Calculated properties

crystal & system & theory & result \\
\hline
gaseous Au(PF3) & name: (trifluorophosphine)gold & ωB97M-V//ωB97X-D3(BJ) & Au(6s) character of the attached electron's orbital at the anion's equilibrium geometry 72 %; P(3p) character of the attached electron's orbital at the anion's equilibrium geometry 11 %; P(3s) character of the attached electron's orbital at the anion's equilibrium geometry 7 %; F(2p) character of the attached electron's orbital at the anion's equilibrium geometry 5 %; rms radius of the added electron's orbital at the anion equilibrium geometry 2.1 Å \\
gaseous AuBr & name: gold monobromide & ωB97M-V//ωB97X-D3(BJ) & Au(6s) character of the attached electron's orbital at the anion's equilibrium geometry 64 %; Br(4p) character of the attached electron's orbital at the anion's equilibrium geometry 20 %; proportion of the added electron's orbital lying outside the occupied shells of the free atoms at the optimized anion geometry 9 %; rms radius of the added electron's orbital at the anion equilibrium geometry 2.2 Å \\
gaseous AuF & name: gold monofluoride & ωB97M-V//ωB97X-D3(BJ) & Au(6s) character of the attached electron's orbital at the anion's equilibrium geometry 71 %; F(2p) character of the attached electron's orbital at the anion's equilibrium geometry 11 %; Au(5d) character of the attached electron's orbital at the anion's equilibrium geometry 5 %; proportion of the added electron's orbital lying outside the occupied shells of the free atoms at the optimized anion geometry 11 %; rms radius of the added electron's orbital at the anion equilibrium geometry 1.9 Å \\
gaseous AuMe & name: methylgold & ωB97M-V//ωB97X-D3(BJ) & Au(6s) character of the attached electron's orbital at the anion's equilibrium geometry 45 %; C(2p) character of the attached electron's orbital at the anion's equilibrium geometry 21 %; Au(5d) character of the attached electron's orbital at the anion's equilibrium geometry 7 %; C(2s) character of the attached electron's orbital at the anion's equilibrium geometry 5 %; proportion of the added electron's orbital lying outside the occupied shells of the free atoms at the optimized anion geometry 22 %; rms radius of the added electron's orbital at the anion equilibrium geometry 2.6 Å \\